{"formula": "the reaction Rh(C2H4)2* → Rh(C2H4)* + C2H4* on Rh(211)", "xc": "harmonic transition-state theory on optB88-vdW//rev-vdW-DF2", "remark": "the same calculation in rev-vdW-DF2 missed its lab check on barriers; a pose with a barely broken bond is lower; the barrier may be too low, as DFT didn't follow the whole path; an earlier saddle may be higher", "log10 of the forward rate coefficient in s⁻¹ at 200 °C": 7.9, "log10 of the forward rate coefficient in s⁻¹ at 300 °C": 8.7, "log10 of the forward rate coefficient in s⁻¹ at 400 °C": 9.3}
{"formula": "gaseous VO(OH)2", "case": "name: dihydroxooxovanadium", "xc": "CCSD(T)//ωB97X-D3(BJ)", "remark": "not checked against measurements", "EA_adiab [eV]": 1.14, "anion vertical electron detachment energy (VEDE) [eV]": 1.67}
{"formula": "InGaZnO4 in the amorphous phase", "case": "O atom (neighbours Ga at 1.82 Å (which has 4 O), Ga at 1.84 Å (4 O), Zn at 2.05 Å (6 O); 2.88 Å from the defect) at an O vacancy (charge 0; the missing O was bonded to 2 Ga and 1 Zn; nearest metals Ga at 1.1 Å, Zn at 2.1 Å, Ga at 2.8 Å, Ga at 3.0 Å and Ga at 3.2 Å), broadening width 1 eV, energies corrected to reproduce the experimental peak in ZnO", "xc": "r2SCAN with half a core hole", "remark": "not checked against measurements; a learned potential made the glass", "O K-edge absorption cross section at the 1st of 3 peaks [Mb]": 0.66, "O K-edge XANES peak height (absolute cross section, 2nd of 3 peaks) [Mb]": 1.06, "absolute height of the 3rd of 3 oxygen K-edge absorption peaks [Mb]": 0.97}
{"formula": "HfO2/Ga-terminated GaAs(001)", "case": "Hf atom (bonded to 7 O at 2.05 to 2.38 Å and 1 H at 2.43 Å; 2.3 Å into the amorphous HfO2 from the interface) in a stack", "xc": "hybrid DFT (HSE06)", "remark": "one small model of the interface", "ground-state IAO charge of Hf [e]": 1.52}
{"formula": "HNEt2 adsorbed on Ru(0001), with a full layer of H in fcc hollows", "case": "non-dissociative adsorption, θ = 0.99 nm⁻²", "xc": "r2SCAN+rVV10", "remark": "not checked against measurements", "E_ads (negative for stable adsorption) [eV]": -0.64}
{"formula": "SiCH3(ads) on CoSi2(111) with Si termination", "xc": "RPBE//rev-vdW-DF2", "remark": "the same calculation in rev-vdW-DF2 missed its lab check", "ΔE_f (vs. CH4(g), SiH4(g), H2(g)) [eV]": -0.23}
{"formula": "AlN", "case": "Mg_Al defect, charge 0, spin 1/2, about C3v symmetry, nucleus: N with 4 Al at 1.89 to 1.90 Å, 2.9 Å from the atom with the most spin, mean of 3 alike", "xc": "DD-PBE0 on HSE06 geometries", "isotropic part of the nitrogen-14 hyperfine tensor [MHz]": 2.56, "nitrogen-14 anisotropic hyperfine parameter (A∥ − a)/2 [MHz]": 3.09, "C_Q(¹⁴N) [MHz]": 0.36, "site spin magnetisation (Voronoi-cell integration) [electrons]": 0.054}
{"formula": "orthorhombic La2Te5", "sg": "Cmcm, orthorhombic", "case": "r²SCAN geometry, a < c < b setting", "xc": "hybrid DFT (HSE06)", "remark": "without dispersion, so weakly bound layers or chains may lie too far apart", "⟨v_F⟩ [×10⁵ m/s]": 16.1}
{"formula": "CH3CNCH2* → CH2CNCH2* + H* on the Al-terminated θ-CuAl2(001) surface", "xc": "r2SCAN+rVV10//rev-vdW-DF2", "remark": "the same calculation in rev-vdW-DF2 missed its lab check", "forward activation barrier from the adsorbed reactant [eV]": 1.34}
{"formula": "MgCl2(10-14)", "case": "reaction Mg* + 2 Cl* + 2 HI(g) → Mg vacancy + MgI2(g) + 2 HCl(g) at a top Mg atom (originally bonded to 5 Cl), 1.56 nm² cell", "xc": "rev-vdW-DF2//r2SCAN+rVV10", "remark": "r2SCAN+rVV10 missed its lab check on which materials etch", "overall reaction energy, normalised to the number of atoms removed [eV]": 2.98}
{"formula": "interstitial O in amorphous In-Zn oxide (In:Zn = 2:1)", "case": "at a site where it rests at charge 0 as a peroxide ion, with O bonded to Zn at 2.03 Å, In at 2.18 Å, Zn at 2.44 Å, and O bonded to Zn at 2.09 Å, In at 2.28 Å, In at 2.56 Å", "xc": "DFT (r2SCAN)", "remark": "a learned potential made the glass; not checked against measurements, and a related check on crystals missed; a single hole may be bound too weakly; one site in one model", "E_CBM - E(0/1-) [eV]": 0.00, "E_CBM - E(1-/2-) [eV]": 0.56, "E(0/1-) - E_VBM [eV]": 0.94, "E(1-/2-) - E_VBM [eV]": 0.38}
{"formula": "the gas-phase dissociative ionization e⁻ + FeF2(CO) → FeF2⁺ + CO + 2 e⁻", "xc": "CCSD(T)//ωB97X-D3(BJ)", "remark": "not checked against measurements", "thermochemical threshold E_th(0 K) [eV]": 11.16}
{"formula": "vacant O site near the boundary between non-crystalline SiO2 and non-crystalline InGaZnO4", "case": "d = 4.3 Å into a-InGaZnO4 from interface 2, 4 Zn nearest neighbors, E_F − E_V(a-InGaZnO4) = 0, O2-molecule chemical potential", "xc": "hybrid DFT (HSE06)", "remark": "one site in one model; includes a wider rearrangement of the stack; not checked against measurements", "defect formation energy in charge state 0 [eV]": 3.70}
{"formula": "H atom loss from gaseous BH3(OH2) to form BH2(OH2)", "xc": "r2SCAN-D4//ωB97X-D3(BJ)", "remark": "not checked against measurements", "bond dissociation energy at 0 K [eV]": 4.16}
{"formula": "monoclinic HfO2", "case": "N_O-C_O complex, charge +2, spin 1/2, on the O site with 3 Hf at a mean 2.08 Å and the O site with 3 Hf at a mean 2.08 Å, about C1 symmetry, nucleus: N with 1 C at 1.24 Å and 3 Hf at 2.25 to 2.63 Å, part of the defect, 1.24 Å from the atom with the most spin", "xc": "hybrid DFT (HSE06)", "smallest-magnitude principal value of the ¹⁴N hyperfine tensor [MHz]": -9.46, "¹⁴N principal hyperfine coupling constant (middle by magnitude) [MHz]": -11.2, "A(¹⁴N) principal value (largest in magnitude) [MHz]": 22.3, "core-polarization correction to the ¹⁴N Fermi-contact hyperfine coupling [MHz]": -9.59}
{"formula": "bare Ir(111) surface", "case": "surface Ir atom (bonded to 9 Ir, and to N of the adsorbate; 0.1 Å above the adsorbate-free surface's top heavy atom; one of 3 alike) beside intact adsorbed NO, adsorbed at a surface density of 0.98 × 10¹⁴ per cm²", "xc": "PBEsol ΔSCF on r2SCAN+rVV10 geometries", "Ir 4f7/2 core-electron binding energy (CEBE) from E_F on a scale anchored to one measured line [eV]": 60.54, "iridium 4f7/2 core-electron binding energy shift (ΔCEBE) from the same level in the substrate [eV]": -0.27}
{"formula": "organosilicate glass (SiCOH) with CH3/Si = 1 (Si22C22O33H66 model)", "case": "reaction Si-O + HBr → Si-Br + H-O of one molecule with one Si-O bond, mean value for 3 representative bonds", "xc": "PBE0-D3(BJ) on r2SCAN+rVV10 geometries", "remark": "barely checked against measurements; the glass is a bond-switching model; probably about 0.2 eV too low, to judge by coupled cluster on molecules", "energy of the activated complex relative to the free gas and the bare glass [eV]": 1.19, "activation energy E_a from the lowest-energy pre-reaction state at the bond [eV]": 1.36}
{"formula": "amorphous SiO2 with 4.1 OH/nm²", "case": "reaction O-H* + SiMe(NMe2)3 → O-SiMe(NMe2)2* + HNMe2 (SiMe(NMe2)3 = tris(dimethylamino)(methyl)silane), 1.45 nm² slab cell, gas phase at 10 Pa", "xc": "transition-state theory on r2SCAN+rVV10", "remark": "this method missed its lab check on sticking probabilities; one patch of a glass that a learned potential made; the slab has a lower form", "lg(r_net / s⁻¹) per site, competing pathways excluded, T = 150 °C": -0.5, "lg(r_net / s⁻¹) per site, competing pathways excluded, T = 250 °C": -1.3, "lg(r_net / s⁻¹) per site, competing pathways excluded, T = 350 °C": -1.7, "lg(r_net / s⁻¹) per site, competing pathways excluded, T = 450 °C": -2.1}
{"formula": "perovskite SrTiO3 with 1 Ta for Ti and 1 N for O in 4 formula units", "case": "lowest arrangement found, stress-free, space group P4, pseudocubic axes a ≤ b ≤ c", "xc": "r2SCAN+rVV10", "remark": "not checked against measurements", "unit cell parameter a [Å]": 3.901, "length of lattice vector b [Å]": 3.901, "unit-cell dimension c [Å]": 3.990, "V/f.u. [Å3]": 60.71, "average cation–anion–cation bond angle between linked octahedra [°]": 170.5}
{"formula": "Hf single atom + V_S(top) + V_S(bottom), nearest pair, in free-standing 1T-SnS2 monolayer", "xc": "RPBE on r2SCAN+rVV10 geometries", "remark": "the same calculation in r2SCAN+rVV10 missed its lab check; a lower state that displaces an atom of the sheet isn't counted", "adsorption energy at the most stable site, relative to the isolated atom (positive = bound) [eV]": 6.73, "lowest-energy-site energy with respect to an adatom on the pristine monolayer [eV]": -0.74}
{"formula": "the gas-phase reaction Hf(CH3O)3Cp + B(OH)(OSiH3)2 → Hf(OB(OSiH3)2)(CH3O)2Cp + CH3OH", "case": "second reactant: a molecular model of boron's hydroxyl; surface modeled: silica", "xc": "ωB97M-V//ωB97X-D3(BJ)", "remark": "not checked against measurements; the saddle lies below the separated products", "enthalpy barrier at 298 K with respect to the free reactants on the singlet potential energy surface [kJ mol⁻¹]": -25.5}
{"formula": "attack of HF2⁻ on Si(CH3)3-OSi(OH)3 (a cluster representing a silylated oxide or low-κ dielectric film) that breaks the Si–O bond in water", "case": "3 additional explicit H₂O, etchant at 1 mol L⁻¹, associative reaction path", "xc": "ωB97M-V/C-PCM//B3LYP-D4", "remark": "this method missed its lab check; in ωB97M-V/SMD it lies below a neighboring minimum, so is no barrier from that side", "ΔG‡(TS1) relative to separated reactants (Si–F formation + 2 H transfers, 25 °C) [kJ mol⁻¹]": 88.2, "Gibbs free energy of TS2 (Si–O bond cleavage with H transfer) relative to the separated reactants at 25 °C [kJ mol⁻¹]": 75.6}
{"formula": "Re", "sg": "P63/mmc", "case": "Co on Re's site", "xc": "RPBE on r2SCAN geometries", "remark": "not checked against measurements", "E_sol(Co) vs. bulk Co [eV]": 0.08}
{"formula": "Ir(CH3C(O)CHC(CH2)O)(acac)2 adsorbed on Al/Ir-terminated IrAl(110)", "case": "acac: acetylacetonate", "xc": "RPBE//rev-vdW-DF2", "remark": "the same calculation in rev-vdW-DF2 missed its lab check", "formation energy taking Ir(s), CH4(g), H2O(g) and H2(g) as the reference states [eV]": 22.34}
{"formula": "Si-doped t-Hf0.5Zr0.5O2 (P42/nmc, 6.25% Si on cation sites)", "case": "in-plane lattice fixed to the polar phase's (111) plane at +3% biaxial strain, most stable orientation of this phase, one Hf15Zr15Si2O64 special quasirandom structure", "xc": "DFT (PBEsol)", "remark": "not checked against measurements; the tetragonal cell is distorted, and is tetragonal only on average", "ε_∞ (mean)": 5.16}
{"formula": "cubic C", "sg": "Fd-3m, cubic", "case": "Y_C defect", "xc": "DFT (r2SCAN)", "number of unpaired electrons (q = +2)": 1, "number of unpaired electrons (q = +1)": 0.0, "number of unpaired electrons (q = 0)": 1, "number of unpaired electrons (q = -1)": 0.0, "Y site-projected magnetic moment inside the PAW augmentation sphere, defect charge +2 [Bohr magnetons]": 0.19, "Y site-projected magnetic moment inside the PAW augmentation sphere, defect charge 0 [Bohr magnetons]": 0.34}
{"formula": "hexagonal Br3Mo", "sg": "P63/mcm, hexagonal", "xc": "RPBE//rev-vdW-DF2", "remark": "has imaginary modes; open d shells are described poorly without a U; only collinear orders in a small cell were searched", "total magnetic moment per formula unit [Bohr magnetons]": 0.00, "largest local moment [Bohr magnetons]": 2.02}
{"formula": "the aqueous cleavage of the Si-C bond of Si(CH2SiH3)(OH)2-CH2SiH3 (a cluster model of SiC or SiCO) by water", "case": "3 further explicit waters, in pure water, direct path with no adduct", "xc": "ωB97M-V/SMD//B3LYP-D4", "remark": "this method missed its lab check", "ΔG(separated reactants → reactant complex) at 25 °C [kJ mol⁻¹]": 10.1, "Gibbs energy of the transition state relative to the separated reactants (Si-O forms, Si-C breaks and 4 H transfers, 25 °C) [kJ/mol]": 189.2, "G(product complex) − G(separated reactants) at 25 °C [kJ mol⁻¹]": -69.8}
{"formula": "hydrolysis of Si(CH3)3–NHSiH3 (a cluster mimicking SiCN) at the Si–N bond promoted by H3PO4(aq)", "case": "explicit solvation by 3 extra waters, 1 molar etchant, direct channel, not via an adduct", "xc": "PBE0-D3(BJ)/SMD//B3LYP-D4", "remark": "this method missed its lab check; ωB97M-V's Si-N barriers are far below those from measured etch rates", "maximum Gibbs energy rise from the reactants or any minimum to a later transition state at 25 °C [kJ mol⁻¹]": 50.5, "base-10 logarithm of the per-bond Eyring rate in s⁻¹ at 25 °C and an etchant concentration of 1 mol L⁻¹": 3.9}
{"formula": "amorphous oxide of In and Zn in the atomic ratio 5:1", "case": "In atom (bonded to 4 O; to 6 O without the defect; 2.79 Å from the defect) at an O vacancy holding one H (charge +1; as H on metal; the missing O was bonded to 3 In and 1 Zn; nearest metals In at 2.0 Å, Zn at 2.5 Å, In at 2.6 Å, In at 2.8 Å and In at 3.0 Å)", "xc": "DFT (r2SCAN)", "remark": "not checked against measurements; a learned potential made the glass; without the cell's charged background, about 0.2 eV higher per unit of positive charge; with the core hole its sign may differ", "initial-state In 1s binding energy relative to the average for indium in the defect-free film [eV]": 0.72, "initial-state In 1s core-level binding energy shift relative to the same atom in the defect-free structure [eV]": 0.37}
{"formula": "H/Ge(100)-(2×1) at 1 ML coverage (one H on each dimerized Ge)", "case": "band of the bend of GeH bonded to three Ge (16 modes per cell), computational cell 1.3 nm² in area", "xc": "r2SCAN+rVV10", "ω_harm (lowest mode of the band) [1/cm]": 538, "harmonic wave number of the uppermost mode in the band [1/cm]": 566}
{"formula": "Sb-substituted wurtzite AlN (8.33% cation-site substitution)", "case": "stress-free, Al44Sb4N48 SQS supercell, one configuration, monodomain", "xc": "r2SCAN+rVV10", "remark": "not checked against measurements", "piezoelectric tensor element e33 [C/m²]": 0.81, "piezoelectric tensor element e31 [C/m²]": -0.51, "piezoelectric tensor element e15 [C/m²]": -0.11, "clamped-film piezoelectric coefficient e31,f [C/m²]": -0.74}